[PBEsol] Al7PSb6 in I-4m2, uniaxial strain ∥ [100]: +1.5%, transverse dimensions constant: energy relative to the unstrained cell = 1.924 meV/atom, uniaxial stress, positive in tension = 1.502 GPa